Computed values

HSE06 predicts that tetragonal BiScS [P4/nmm] has a near-Fermi-level density of states (DOS, window half-width ≈ 0.2 eV) of 0.059 states/eV per atom.
r2SCAN predicts that cubic AlRh2Mn [Fm-3m] has a near-Fermi-level density of states (DOS, window half-width ≈ 0.2 eV) of 0.585 states/eV per atom, a Fermi velocity averaged over the Fermi surface of 3.170 10⁵ m/s, a near-EF spin polarization of 61.86 % and a largest local spin magnetic moment μ_spin of 3.836 Bohr magnetons.
TPSS gives AgMnO2 [C2/m] (remark: not the ground state) a near-Fermi-level density of states (DOS, window half-width ≈ 0.2 eV) of 0.054 states/eV per atom, a near-EF spin polarization of 67.36 % and a largest local spin magnetic moment μ_spin of 3.602 Bohr magnetons.
HSE06 gives C49 HfSi2 (+1.5% biaxial strain parallel to (010)) a near-Fermi-level density of states (DOS, window half-width ≈ 0.2 eV) of 0.237 states/eV per atom, an energy relative to the unstrained structure of 6.785 meV atom⁻¹ and an average in-plane stress (tensile positive) of 4.243 GPa.
PBEsol gives Mo2Co3Ni [P-6m2] (remark: doubtful) a near-Fermi-level density of states (DOS, window half-width ≈ 0.2 eV) of 1.117 states/eV per atom, a near-EF spin polarization of -20.85 % and a largest local spin magnetic moment μ_spin of 0.953 Bohr magnetons.
WC gives tetragonal InAgTiZr [P4mm] a near-Fermi-level density of states (DOS, window half-width ≈ 0.2 eV) of 0.917 states/eV per atom and a Fermi velocity averaged over the Fermi surface of 2.930 10⁵ m/s.
HSE06 gives tetragonal RbF2 [I4/mmm] (+1% uniaxial strain parallel to [100]) a near-Fermi-level density of states (DOS, window half-width ≈ 0.2 eV) of 1.254 states/eV per atom and a Fermi velocity averaged over the Fermi surface of 1.398 10⁵ m/s.
PBEsol gives Ba3CoN2O [P4/mmm] a near-Fermi-level density of states (DOS, window half-width ≈ 0.2 eV) of 0.418 states/eV per atom, a near-EF spin polarization of 73.21 %, a Voigt–Reuss–Hill shear modulus of 29.38 GPa, an E_VRH of 77.35 GPa, a C11 of 105.5 GPa and a C12 of 50.32 GPa.
TM predicts that beta-Ni4Mo (+1.5% biaxial strain parallel to (001)) has a near-Fermi-level density of states (DOS, window half-width ≈ 0.2 eV) of 1.012 states/eV per atom.
r2SCAN-L predicts that cubic PdOsSb [F-43m] has a near-Fermi-level density of states (DOS, window half-width ≈ 0.2 eV) of 0.552 states/eV per atom and a Fermi velocity averaged over the Fermi surface of 6.102 10⁵ m/s.
LDA gives trigonal Zn2Rh3Sb [P-3m1] (+3% axial strain along [11-20] at fixed cross-section) a near-Fermi-level density of states (DOS, window half-width ≈ 0.2 eV) of 0.587 states/eV per atom.
HSE06 predicts that tetragonal Sn2Hg2Sr [I4/mmm] has a near-Fermi-level density of states (DOS, window half-width ≈ 0.2 eV) of 0.212 states/eV per atom.